Calculated properties

Crystal & Space group & System & Method & Result \\
\hline
monoclinic Ba$_3$Cu$_2$Si$_4$ & C2/m & - & r2SCAN-L & density of states within about 0.2 eV of the Fermi energy 0.599 states/eV per atom \\
Y3Ru2In & P4/mmm & - & r2SCAN & density of states within about 0.2 eV of the Fermi energy 0.490 states/eV per atom \\
MoPt$_2$ & - & slab cut parallel to the (001) plane, about 12 Å thick, with nickel in place of the outermost platinum & PBEsol & density of states within about 0.2 eV of the Fermi energy 1.042 states/eV per atom \\
(10-11)-oriented rhombohedral Pd$_6$AuIn$_8$ surface & R-3 & 12.5 Å thin film & BEEF-vdW & density of states within about 0.2 eV of the Fermi energy 0.472 states/eV per atom \\
(010)-oriented monoclinic RbO$_2$F$_2$ surface & C2/m & 4.4 Å thin film & v2-sregTM & density of states within about 0.2 eV of the Fermi energy 0.980 states/eV per atom \\
(001)-oriented TiSi2-type TiGe$_2$ surface & - & 10.9 Å thin film & r2SCAN+rVV10 & density of states within about 0.2 eV of the Fermi energy 0.664 states/eV per atom \\
Ca3Ga2Ge2 & Immm & (010) surface, 8.9 Å film & r2SCAN & density of states within about 0.2 eV of the Fermi energy 0.457 states/eV per atom \\
(100)-oriented tetragonal YCoRuGe$_2$ surface & I-4m2 & 8.1 Å thin film & PBEsol & density of states within about 0.2 eV of the Fermi energy 0.783 states/eV per atom \\
cubic TiTaNbRh & F-43m & - & GAM & density of states within about 0.2 eV of the Fermi energy 1.022 states/eV per atom; average electron speed at the Fermi level 2.683 10⁵ m/s \\
tetragonal AgCuGa$_4$ & P4/mmm & - & r2SCAN & density of states within about 0.2 eV of the Fermi energy 0.274 states/eV per atom \\
(11-20)-oriented rhombohedral Y$_3$C surface & R-3m & 3.5 Å thin film & r2SCAN & density of states within about 0.2 eV of the Fermi energy 0.809 states/eV per atom \\
(100)-oriented tetragonal GdFe$_2$B$_2$ surface & I4/mmm & 7.2 Å thin film & PBEsol & density of states within about 0.2 eV of the Fermi energy 0.681 states/eV per atom; spin polarization near the Fermi level -32.48 %; maximum spin magnetic moment on a single atom 6.937 μB \\
(10-10)-oriented hexagonal Ca$_2$RhIn$_3$ surface & P6$_3$/mmc & 5.1 Å thin film & PBEsol & density of states within about 0.2 eV of the Fermi energy 0.890 states/eV per atom \\
Y3Bi2S & P-3m1 & - & HSE06 & density of states within about 0.2 eV of the Fermi energy 0.270 states/eV per atom \\
(100)-oriented orthorhombic Co$_7$Cu surface & Imm2 & 6.1 Å thin film & r2SCAN & density of states within about 0.2 eV of the Fermi energy 0.776 states/eV per atom; spin polarization near the Fermi level -62.78 %; maximum spin magnetic moment on a single atom 2.119 μB \\
Sc4FeAl3 & P4/mmm & (110) surface, 4.5 Å film & PBEsol & density of states within about 0.2 eV of the Fermi energy 0.767 states/eV per atom \\